Calculated properties

| Formula | Case | Method | Remark | Result |
|---|---|---|---|---|
| a-InGaZnO (In:Ga:Zn = 10:1:1) | O atom (neighbours In at 2.11 Å (which has 4 O), In at 2.19 Å (6 O), In at 2.20 Å (5 O); 3.16 Å from the defect) at an O vacancy holding one H (charge -1; as H on metal; the missing O was bonded to 3 In; nearest metals In at 2.1 Å, In at 2.2 Å, In at 2.4 Å, Ga at 2.9 Å and In at 3.5 Å) | HSE06 on r²SCAN geometries | such values missed their lab check; a learned potential made the glass; it may ionize in a larger cell; metals trap two of the electrons, and in HSE06 such forms are almost never as stable as charge +1; includes a lasting rearrangement of the glass | nuclear quadrupole coupling constant C_Q of ¹⁷O 3.80 MHz; EFG asymmetry parameter η 0.20 |
| a-InGaZnO₄ surface at a coverage of 6.9 OH/nm² | band of the torsion of OH bonded to Ga (mixed with the bend of OH bonded to two Zn; 2 modes per cell), simulation cell of 1.2 nm² | GGA-PBEsol | not checked against measurements; one small patch, and a learned potential made the glass | infrared intensity per cell for polarization perpendicular to the surface 6.0 km/mol |
| wurtzite zinc oxide | V(O)–V(Zn) pair, charge 0, atom: O with 3 Zn at 1.88 to 1.89 Å, 2.1 Å from the defect | PBEsol ΔSCF on r²SCAN geometries | such values missed their lab check | E_B(O 1s) − E_B(O 1s, perfect crystal) -1.12 eV |
| hcp Ru(11-22) with a flat, clean surface | single primitive cell in the surface plane, no lateral supercell | PBEsol + Boltzmann transport | the same calculation in r2SCAN missed its lab check | surface diffuseness 1 − p (0 = fully specular) 0.761; resistivity increase due to surface scattering times film thickness, per surface, for thick films, averaged over the direction of current flow 7.47 μΩ cm nm; surface-scattering contribution to the resistivity–thickness product per surface, thick-film limit, current along [1-100] 8.13 μΩ cm nm; surface-scattering contribution to the resistivity–thickness product per surface, thick-film limit, current along [11-2-3] 6.81 μΩ cm nm; fraction of drift momentum lost in electron scattering, 1 - p, before relaxation (0 if specular) 0.744; surface-scattering contribution to the resistivity–thickness product per surface, thick-film limit, for fully diffuse scattering (p = 0) 9.82 μΩ cm nm |